DFT results

Formula  System  Theory  Remark  Result
a-Al50N50  nitrogen interstitial, averaged over sites, EF = E_VBM, relative to N2 molecules  hybrid DFT (HSE06)  this method failed its lab check in oxides; a learned potential made the glass  formation energy (charge +1) 0.78 eV; formation energy (charge 0) 1.79 eV; formation energy (charge -1) 2.95 eV; formation energy (charge -2) 5.86 eV; formation energy (charge -3) 7.98 eV
amorphous ZnSnO3  O vacancy, mean over sites, Fermi level at the valence band's top, against O2 molecules  DFT (r2SCAN)  the same calculation in HSE06 failed its lab check; a learned potential made the glass  formation energy (charge +2) 0.11 eV; formation energy (charge +1) 1.85 eV; formation energy (charge 0) 3.12 eV
a-Hf33.33O66.67  magnesium at the hafnium position, site-averaged, EF at VBM, referenced to hcp Mg and hcp Hf  DFT (r2SCAN)  the same calculation in HSE06 failed its lab check; a learned potential made the glass  formation energy (charge 0) 5.96 eV; formation energy (charge -1) 7.31 eV; formation energy (charge -2) 7.97 eV
a-Ta28.57O71.43  yttrium at the tantalum position, average over sites, Fermi level at the valence band maximum, relative to hcp Y and bcc Ta metals  DFT (r2SCAN)  the same calculation in HSE06 failed its lab check; a learned potential made the glass  formation energy (charge 0) 2.22 eV; formation energy (charge -1) 3.68 eV; formation energy (charge -2) 4.28 eV
a-Al40O60  interstitial potassium atom, site average, Fermi energy at the valence-band edge, relative to body-centred cubic potassium  DFT (r2SCAN)  the same calculation in HSE06 failed its lab check; a learned potential made the glass  formation energy (charge +1) -1.46 eV; formation energy (charge 0) 2.90 eV
amorphous ZrSiO4  Y on Zr's site, mean over sites, Fermi level at the valence band's top, against hcp Y and ω-Zr  DFT (r2SCAN)  the same calculation in HSE06 failed its lab check; a learned potential made the glass  formation energy (charge 0) 2.15 eV; formation energy (charge -1) 2.54 eV
amorphous SrTiO3  interstitial N, mean over sites, Fermi level at the valence band's top, against N2 molecules  hybrid DFT (HSE06)  this method failed its lab check; a learned potential made the glass  formation energy (charge +1) 0.76 eV; formation energy (charge 0) 3.19 eV; formation energy (charge -1) 5.97 eV; formation energy (charge -2) 9.72 eV; formation energy (charge -3) 12.60 eV
amorphous Si4O5N2  Sb on Si's site, mean over sites, Fermi level at the valence band's top, against rhombohedral Sb and Si  DFT (r2SCAN)  the same calculation in HSE06 failed its lab check in oxides; a learned potential made the glass  formation energy (charge +1) 5.36 eV; formation energy (charge 0) 6.05 eV; formation energy (charge -1) 7.33 eV
amorphous TiO2  Ti vacancy, mean over sites, Fermi level at the valence band's top, against ω-Ti  DFT (r2SCAN)  the same calculation in HSE06 failed its lab check; a learned potential made the glass  formation energy (charge -2) 13.89 eV; formation energy (charge -3) 15.66 eV; formation energy (charge -4) 16.42 eV
a-Zr33.33O66.67  arsenic at the oxygen position, averaged over sites, EF = E_VBM, chemical potentials from black As and the O2 molecule  DFT (r2SCAN)  the same calculation in HSE06 failed its lab check; a learned potential made the glass  formation energy (charge +1) 4.46 eV; formation energy (charge 0) 7.40 eV; formation energy (charge -1) 9.92 eV
amorphous Si3N4  F on N's site, mean over sites, Fermi level at the valence band's top, against F2 molecules and N2 molecules  hybrid DFT (HSE06)  this method failed its lab check in oxides; a learned potential made the glass; a lower structure may be missing  formation energy (charge +2) -2.81 eV; formation energy (charge 0) -0.61 eV
a-Zr18.18Al18.18O63.64  platinum at the aluminum position, Δμ_Pt = Δμ_Al = 0 (each vs its fcc crystal), EF − E_VBM = 0, site average  DFT (r2SCAN)  the same calculation in HSE06 failed its lab check; a learned potential made the glass  formation energy (charge +1) 6.59 eV; formation energy (charge 0) 8.17 eV; formation energy (charge -1) 9.61 eV; formation energy (charge -2) 12.87 eV; formation energy (charge -3) 15.72 eV